Calculated properties

Calculations on Pt2ZnGa [P4/mmm] (pair: Ga Zn) with a learned potential, in random cells that it relaxed and DFT didn't yield an ordering energy ΔE_ord from a machine-learned interatomic potential, in cells optimised with that potential and not with DFT of 10 meV atom⁻¹.
Calculations on Cu2CdSnTe2Se2 [C2] (pair: Se Te) with a learned potential, in random cells that it relaxed and DFT didn't yield an ordering energy ΔE_ord from a machine-learned interatomic potential, in cells optimised with that potential and not with DFT of 5 meV atom⁻¹.
Calculations on Ta4CoAs [I422] (pair: As Co) with a learned potential, in random cells that it relaxed and DFT didn't yield an ordering energy ΔE_ord from a machine-learned interatomic potential, in cells optimised with that potential and not with DFT of 33 meV atom⁻¹.